DFT results

r2SCAN with semicore states gives an In atom (bonded to 6 O at 2.07 to 2.34 Å) in amorphous In-Zn-O with In:Zn = 2:1 (quenched sample no. 6, free of defects) (remark: such values missed their lab check, which had only other elements; a learned potential made the glass) a ¹¹⁵In quadrupolar coupling constant C_Q of -259 MHz. rev-vdW-DF2 with spin-orbit coupling predicts that HfSSe(S-Hf-Se)/HfSe<sub>2</sub> in AbC AbC stacking, HfSSe on top and its atoms listed from the bottom (stacking listed bottom to top, anions in uppercase, layers strained to a common in-plane lattice constant) (remark: not checked against measurements) has an absolute Γ-point VBM position (referenced to the vacuum above) of -5.395 eV, a layer 1 character of the valence-band maximum (bottom layer = 1) of 99 %, a layer 2 character of the valence-band maximum (bottom layer = 1) of 1 %, a M-valley conduction band edge E<sub>c</sub> relative to the vacuum level on the upper side of -5.235 eV, a CBM weight on layer 1 from the bottom of 45 % and a CBM weight on layer 2 from the bottom of 55 %. PBE0-D3(BJ)//ωB97X-D3(BJ) gives the reactant complex of the gas-phase abstraction Ir(MeCp)(chd) + O → Ir(cyclo[CH2CHCHCHCHCH])(MeCp) + OH (triplet; chd: 1,3-cyclohexadiene) (remark: not checked against measurements) an enthalpy minus the summed enthalpies of the isolated reactants, all at 298 K of -180.2 kJ mol⁻¹. RPBE predicts that Ti diffusion along the coincidence interface of Ru(0001) with Al-terminated α-Al2O3(0001) (3:1 lattice match, 30° rotation, strains of -1.6% and -1.6% in Al<sub>2</sub>O<sub>3</sub>) (remark: the same calculation in r2SCAN missed its lab check; an idealized interface; the cell's two interfaces act on each other across the thin layer) has a segregation energy relative to the most stable site in bulk Ru (negative = favourable) of -1.27 eV. rev-vdW-DF2 on r2SCAN+rVV10 geometries gives the reaction Ge-O + NH3 → Ge-NH2 + H-O of one molecule with one Ge-O bond in glassy GeO<sub>2</sub> (a single typical 1.77 Å bond between the attacked Ge (bound to 4 O) and the leaving O (bound to 2 Ge, bond angle 113°)) (remark: barely checked against measurements; a learned potential made the glass; other bonds change too; probably about 0.2 eV too low, to judge by coupled cluster on molecules; the attacked bond doesn't fully break) an E(TS) − E(free molecule) − E(empty glass) of 0.97 eV. harmonic transition-state theory on optB88-vdW//rev-vdW-DF2 predicts that the SiH<sub>3</sub>Cl* → SiH<sub>3</sub>* + Cl* elementary reaction on Si-terminated Mo<sub>3</sub>Si ((110) facet) with an Cl precoverage of 8.9 per nm² (slab area 1.35 × 10⁻¹⁴ cm² per cell) (remark: the same calculation in rev-vdW-DF2 missed its lab check on clean surfaces' barriers; the layer rearranges into a higher form than its reference, and a lower one may exist; the saddle has no imaginary mode on a rigid slab; DFT didn't follow the whole path) has a log10 of the reverse reaction rate per site in s⁻¹ at unit coverages and 300 °C of 3.8. r²SCAN gives a barium-for-zirconium substitution in HfZrO<sub>4</sub> (space group P2<sub>1</sub>) (ordered phase of the alloy) (remark: this charge state isn't settled) a minimum Ba–O interatomic distance in charge state +4 of 2.48 Å, a Ba off-site displacement, q = +4 of 0.48 Å, a minimum Ba–O interatomic distance in charge state +3 of 2.44 Å, a Ba off-site displacement, q = +3 of 0.42 Å, a minimum Ba–O interatomic distance in charge state +2 of 2.43 Å and a Ba off-site displacement, q = +2 of 0.45 Å. r²SCAN predicts that near-interface N_O in an a-Al<sub>2</sub>O<sub>3</sub>/a-InGa<sub>3</sub>Zn<sub>2</sub>O<sub>8</sub> stack (layer: amorphous Al<sub>2</sub>O<sub>3</sub>, distance from interface 1: 5.2 Å, bonded atoms: 4 Al) (remark: one site in one model; a metastable level in HSE06; includes a wider rearrangement of the stack; not converged with the cell's size; the same calculation in HSE06 missed its lab check) has an E<sub>t</sub> − E<sub>v</sub> (+4/+3), a-InGa<sub>3</sub>Zn<sub>2</sub>O<sub>8</sub> of 0.35 eV and an E<sub>t</sub> − E<sub>v</sub> (+2/+1), a-InGa<sub>3</sub>Zn<sub>2</sub>O<sub>8</sub> of 0.74 eV. RPBE//rev-vdW-DF2 gives the reaction Mo((CH3)3CN)2(NH)* → Mo((CH3)3CNH)((CH3)3CN)N* on Mo/N-terminated β-Mo2N(001) an activation energy from the adsorbed reactant of 1.54 eV. r2SCAN+rVV10 predicts that La,F-codoped polar orthorhombic ZrO<sub>2</sub> (Pca2₁) with La on 6.25% of cation sites and F on 3.12% of anion sites (stress-free, one Zr<sub>30</sub>La<sub>2</sub>O<sub>62</sub>F<sub>2</sub> SQS, most favourable unconstrained ferroelectric reversal path identified in a cell of 32 f.u.) (remark: not checked against measurements; its saddle is one of uniform reversal) has a polarisation switching barrier of 35.6 meV per formula unit. PBE0-D3(BJ)/SMD//B3LYP-D4 gives Ga-As bond breaking by H2O in the water-solvated GaCl<sub>2</sub>(H<sub>2</sub>O)-AsH<sub>2</sub> cluster model of GaAs (hydrolytic cleavage in neat water with 3 additional explicit waters) (remark: this method missed its lab check; in ωB97M-V/SMD it lies below a neighboring minimum, so is no barrier from that side; includes the metal's uptake of water; the metal may hold too few waters) a relative free energy of TS2 at 25 °C (Ga-As cleavage, separated reactants taken as zero) of 32.9 kJ mol⁻¹. HSE06-D3(BJ)//r2SCAN+rVV10 predicts that the reaction CH2CH(CH3)2* → H* + CH2C(CH3)2(g) (β-hydride elimination; the group's β H atom goes to a surface Ge atom that is two bonds from its site) at the two atoms of one dimer (Ge-CH2CH(CH3)2 and Ge-H) on otherwise clean Si(001)-2×1, with its top layer of Ge (2.36 nm² cell) (remark: not checked against measurements; a state with two lone dangling bonds may have a lower, spin-polarized form) has a reaction barrier of 1.54 eV, a reverse barrier height measured from the adsorbed product state of 0.62 eV and an overall energy barrier including desorption (largest rise from any state to a subsequent one) of 1.94 eV. HSE06 predicts that O on Se's site beside O on Se's site in the same plane in free-standing monolayer 2H-MoSe2 (remark: not checked against measurements) has a formation enthalpy of the neutral defect with respect to O<sub>2</sub>(g) and Se(s) of -2.23 eV. HSE06 predicts that C on Si's site near the interface of nitrided SiO2 on the polar faces of 4H-SiC (0.9 Å into the amorphous SiO2 from interface 2, the C face, (000-1), of 4H-SiC against nitrided SiO2, at a site bonded to 1 C + 3 O) (remark: one site in one model; one charge is only metastable; includes a wider rearrangement of the stack; its depth differs with its charge; this method missed its lab check; includes rebonding) has an optical transition level for charge +1 → 0 above E<sub>V</sub> of 4H-SiC of 1.69 eV, an E<sub>relax</sub> after vertical transition (+1 → 0) of 2.21 eV and a ΔQ (+1/0) of 16.2 amu^½ Å. HSE06 gives N on O's site near the interface of SiO2 on the polar faces of Al0.25Ga0.75N (1.1 Å into the amorphous SiO2 from interface 1, the metal face, (0001), of Al0.25Ga0.75N against SiO2, at a site bonded to 1 Al + 1 Si) (remark: one site in one model) a spin-only total magnetic moment of the supercell, charge state +1 of 0.00 Bohr magnetons, a shortest interatomic distance from the N atom to a bonded neighbour, O, charge state +1 of 1.468 Å and a q<sub>IAO</sub>(N), charge state +1 of -0.58 e. harmonic transition-state theory on optB88-vdW//rev-vdW-DF2 predicts that the reaction CH3CO* → CH2CO* + H* on Al/Ru-terminated RuAl(110) (remark: the same calculation in rev-vdW-DF2 missed its lab check on barriers) has a log10 of the forward rate constant in s⁻¹ at 200 °C of 7.7, a log10 of the forward rate constant in s⁻¹ at 300 °C of 8.6, a log10 of the forward rate constant in s⁻¹ at 400 °C of 9.2 and a log10 of the reverse reaction rate per site in s⁻¹ at unit coverages and 300 °C of 8.6.